{"formula": "trigonal Ir2Ga3", "sg": "P-3m1", "xc": "r²SCAN", "elastic shear modulus [GPa]": 57.1, "modulus of elasticity [GPa]": 156, "Poisson ratio (ν)": 0.36, "crystal density [g cm⁻³]": 12.5, "B [GPa]": 187, "universal anisotropy index A^U": 0.58}
{"formula": "YMg11Cu", "sg": "C2/m", "xc": "r²SCAN", "elastic shear modulus [GPa]": 32.2, "modulus of elasticity [GPa]": 78.0, "Poisson ratio (ν)": 0.21, "crystal density [g cm⁻³]": 2.42, "B [GPa]": 44.9, "universal anisotropy index A^U": 0.18}
{"formula": "triclinic AgCu2RuF8", "sg": "P-1", "xc": "r²SCAN", "elastic shear modulus [GPa]": 16.5, "modulus of elasticity [GPa]": 44.7, "Poisson ratio (ν)": 0.35, "crystal density [g cm⁻³]": 5.17, "B [GPa]": 46.6, "universal anisotropy index A^U": 3.3}
{"formula": "trigonal Hf4In2CN", "sg": "P-3m1", "xc": "r²SCAN", "elastic shear modulus [GPa]": 91.1, "modulus of elasticity [GPa]": 226, "Poisson ratio (ν)": 0.24, "crystal density [g cm⁻³]": 11.7, "B [GPa]": 146, "universal anisotropy index A^U": 0.28}
{"formula": "triclinic C16H16N2O4", "sg": "P-1", "xc": "r2SCAN+rVV10", "elastic shear modulus [GPa]": 5.9, "modulus of elasticity [GPa]": 15.6, "Poisson ratio (ν)": 0.33, "crystal density [g cm⁻³]": 1.52, "B [GPa]": 13.3, "universal anisotropy index A^U": 9.3}
{"formula": "SrRuP", "sg": "P4/nmm", "xc": "r2SCAN+rVV10", "elastic shear modulus [GPa]": 32.9, "modulus of elasticity [GPa]": 80.1, "Poisson ratio (ν)": 0.22, "crystal density [g cm⁻³]": 5.06, "B [GPa]": 37.7, "universal anisotropy index A^U": 3.6}
{"formula": "β-Ba3Ge4", "xc": "r²SCAN", "elastic shear modulus [GPa]": 19.2, "modulus of elasticity [GPa]": 48.5, "Poisson ratio (ν)": 0.26, "crystal density [g cm⁻³]": 5.15, "B [GPa]": 33.8, "universal anisotropy index A^U": 0.22}
{"formula": "Cu2GaAlSe4", "sg": "I-42m", "xc": "r²SCAN", "elastic shear modulus [GPa]": 31.3, "modulus of elasticity [GPa]": 81.9, "Poisson ratio (ν)": 0.31, "crystal density [g cm⁻³]": 5.17, "B [GPa]": 71.6, "universal anisotropy index A^U": 0.81}
{"formula": "BaRh2(P2O7)2", "sg": "P-1", "xc": "r²SCAN", "elastic shear modulus [GPa]": 52.5, "modulus of elasticity [GPa]": 124, "Poisson ratio (ν)": 0.18, "crystal density [g cm⁻³]": 4.13, "B [GPa]": 62.0, "universal anisotropy index A^U": 1.2}
{"formula": "hexagonal W2Fe3Si", "sg": "P63/mmc", "xc": "r²SCAN", "elastic shear modulus [GPa]": 136, "modulus of elasticity [GPa]": 343, "Poisson ratio (ν)": 0.26, "crystal density [g cm⁻³]": 12.3, "B [GPa]": 237, "universal anisotropy index A^U": 0.05}
{"formula": "monoclinic YScIn2Te4", "sg": "P2/m", "xc": "r2SCAN+rVV10", "elastic shear modulus [GPa]": 23.2, "modulus of elasticity [GPa]": 57.0, "Poisson ratio (ν)": 0.23, "crystal density [g cm⁻³]": 5.73, "B [GPa]": 34.5, "universal anisotropy index A^U": 1.4}
{"formula": "monoclinic C10H9BrClNO2", "sg": "P21", "xc": "r2SCAN+rVV10", "elastic shear modulus [GPa]": 7.4, "modulus of elasticity [GPa]": 19.2, "Poisson ratio (ν)": 0.30, "crystal density [g cm⁻³]": 1.94, "B [GPa]": 15.8, "universal anisotropy index A^U": 1.0}
{"formula": "monoclinic Y2GaGe", "sg": "P21/m", "xc": "r²SCAN", "elastic shear modulus [GPa]": 58.7, "modulus of elasticity [GPa]": 141, "Poisson ratio (ν)": 0.20, "crystal density [g cm⁻³]": 5.72, "B [GPa]": 79.6, "universal anisotropy index A^U": 0.28}
{"formula": "tetragonal Ta2Co2Al", "sg": "P4/mbm", "xc": "r²SCAN", "elastic shear modulus [GPa]": 99.2, "modulus of elasticity [GPa]": 255, "Poisson ratio (ν)": 0.29, "crystal density [g cm⁻³]": 11.7, "B [GPa]": 199, "universal anisotropy index A^U": 0.22}
{"formula": "orthorhombic MnUSe3", "sg": "Cmcm", "expt.": "density 7.63 g/cm³ (orthorhombic, X-ray density)", "xc": "r²SCAN", "elastic shear modulus [GPa]": 33.3, "modulus of elasticity [GPa]": 86.5, "Poisson ratio (ν)": 0.30, "crystal density [g cm⁻³]": 7.60, "B [GPa]": 69.9, "universal anisotropy index A^U": 0.22}
{"formula": "tetragonal WRh5Ga4", "sg": "P4/mmm", "xc": "r²SCAN", "elastic shear modulus [GPa]": 92.7, "modulus of elasticity [GPa]": 245, "Poisson ratio (ν)": 0.32, "crystal density [g cm⁻³]": 11.8, "B [GPa]": 231, "universal anisotropy index A^U": 0.76}
{"formula": "triclinic V3Sb(PO4)6", "sg": "P1", "xc": "r²SCAN", "elastic shear modulus [GPa]": 46.6, "modulus of elasticity [GPa]": 112, "Poisson ratio (ν)": 0.20, "crystal density [g cm⁻³]": 3.22, "B [GPa]": 61.7, "universal anisotropy index A^U": 0.83}
{"formula": "tetragonal Hf2GaSb3", "sg": "P-4m2", "xc": "r²SCAN", "elastic shear modulus [GPa]": 66.4, "modulus of elasticity [GPa]": 163, "Poisson ratio (ν)": 0.23, "crystal density [g cm⁻³]": 9.91, "B [GPa]": 101, "universal anisotropy index A^U": 0.25}
{"formula": "scheelite-type BiAsO4", "expt.": "density 7.64 g/cm³ (tetrarooseveltite, scheelite type, from X-ray cell)", "xc": "r²SCAN", "elastic shear modulus [GPa]": 43.0, "modulus of elasticity [GPa]": 117, "Poisson ratio (ν)": 0.36, "crystal density [g cm⁻³]": 7.60, "B [GPa]": 141, "universal anisotropy index A^U": 1.8}
{"formula": "tetragonal Ta3VMn2", "sg": "P4/mmm", "xc": "r²SCAN", "elastic shear modulus [GPa]": 106, "modulus of elasticity [GPa]": 272, "Poisson ratio (ν)": 0.29, "crystal density [g cm⁻³]": 13.3, "B [GPa]": 212, "universal anisotropy index A^U": 0.17}
{"formula": "tetragonal Y2SnTe", "sg": "I41/amd", "xc": "r2SCAN+rVV10", "elastic shear modulus [GPa]": 36.9, "modulus of elasticity [GPa]": 92.0, "Poisson ratio (ν)": 0.25, "crystal density [g cm⁻³]": 5.94, "B [GPa]": 60.4, "universal anisotropy index A^U": 1.4}
{"formula": "AsOBr", "sg": "C2", "xc": "r2SCAN+rVV10", "elastic shear modulus [GPa]": 8.2, "modulus of elasticity [GPa]": 20.7, "Poisson ratio (ν)": 0.26, "crystal density [g cm⁻³]": 4.02, "B [GPa]": 13.0, "universal anisotropy index A^U": 4.1}
{"formula": "orthorhombic La2Mg4RhPt", "sg": "Amm2", "xc": "r²SCAN", "elastic shear modulus [GPa]": 24.3, "modulus of elasticity [GPa]": 64.2, "Poisson ratio (ν)": 0.32, "crystal density [g cm⁻³]": 6.01, "B [GPa]": 60.3, "universal anisotropy index A^U": 2.2}
{"formula": "tetragonal Mg5Au3", "sg": "I4/mcm", "xc": "r²SCAN", "elastic shear modulus [GPa]": 32.4, "modulus of elasticity [GPa]": 85.1, "Poisson ratio (ν)": 0.31, "crystal density [g cm⁻³]": 7.90, "B [GPa]": 76.2, "universal anisotropy index A^U": 1.3}